Computed values

optB88-vdW run on ordered TaTe1.25S0.75 (Cm) finished: calculated band-gap energy = 0.00 eV